Simulation summary

Crystal, Space group, Case, Theory, Result
In3NAs2, P3m1, "under uniaxial strain of +3% in the [0001] direction, other dimensions fixed", PBEsol, "resistivity times mean free path, ρλ (along c) 160.6 10⁻¹⁶ Ω m²; energy relative to the unstrained cell 8.403 meV/atom; uniaxial stress, positive in tension 3.740 GPa"
CaPt3B, P4mm, on the lattice of LaPt3B, PBEsol, "resistivity times mean free path, ρλ (along c) 12.51 10⁻¹⁶ Ω m²"
InCu5, P-6m2, -, r2SCAN, "resistivity times mean free path, ρλ (along c) 9.960 10⁻¹⁶ Ω m²"
Zn2LuSrSi2, P-3m1, -, r2SCAN, "resistivity times mean free path, ρλ (along c) 79.99 10⁻¹⁶ Ω m²"
Zr2Ta, I4/mmm, -, r2SCAN, "resistivity times mean free path, ρλ (along c) 7.951 10⁻¹⁶ Ω m²"
AlZnAu2La, I-4m2, -, r2SCAN, "resistivity times mean free path, ρλ (along c) 19.04 10⁻¹⁶ Ω m²"
AlZn2MgCa, I-4m2, -, PBEsol, "resistivity times mean free path, ρλ (along c) 10.68 10⁻¹⁶ Ω m²"
LaCuN, P4/nmm, -, r2SCAN, "resistivity times mean free path, ρλ (along c) 11.11 10⁻¹⁶ Ω m²"
Al3CuBa, I4mm, -, r2SCAN, "resistivity times mean free path, ρλ (along c) 21.15 10⁻¹⁶ Ω m²"
InSr3O, Pm-3m, "(001) biaxial strain, ε_∥ = +2%, ε_⊥ = 0", PBEsol, "resistivity times mean free path, ρλ (along c) 19.36 10⁻¹⁶ Ω m²; energy relative to the unstrained cell 5.469 meV/atom; mean in-plane stress, positive in tension 1.573 GPa"
LaBaSi2Ge2, P-3m1, -, PBEsol, "resistivity times mean free path, ρλ (along c) 26.31 10⁻¹⁶ Ω m²"
AuPtW, I4mm, same cell size and shape as WPtNi, r2SCAN, "resistivity times mean free path, ρλ (along c) 12.14 10⁻¹⁶ Ω m²"